Computed values

clean Cu(111), ordered monolayer of the phosphonic acid C10H6F17O3P (R-PO(OH)2 → RPO3H* + ½ H2, R = 1H,1H,2H,2H-perfluorodecyl), Γ = 3.04 molecules nm⁻², 1/cell; optB88-vdW on rev-vdW-DF2 geometries (remark: not checked against measurements; noisy by about 0.05 eV); surface work function prior to functionalisation: 5.06 eV
clean Ta(110), surface Ta atom (bonded to H and 10 Ta; level with the adsorbate-free surface's top heavy atom; one of 2 alike) beside reacted EtSH (split into C2H5S (on Ta) and H (on Ta)), coverage = 0.81/nm2; r²SCAN on r²SCAN+rVV10 geometries (remark: other products may be lower); ground-state q_Bader(Ta): 0.07 e; Bader charge of Ta with the core hole (hole charge included): -0.62 e
gaseous WOBr4, name: tetrabromooxotungsten; PBE0-D3(BJ)//ωB97X-D3(BJ) (remark: not checked against measurements); IE_v: 9.70 eV; adiabatic ionisation energy to the rearranged cation: 9.25 eV; vertical electron affinity (VEA): 3.54 eV; electron affinity E(optimized neutral) − E(optimized anion): 3.71 eV; anion VDE: 3.84 eV
zincblende Ge0.5Si0.5 (No. 216), aluminum-on-silicon substitution; HSE06 (remark: not checked against measurements); highest stable charge state: 0.00 e; lower end of the stable charge-state range: -1 e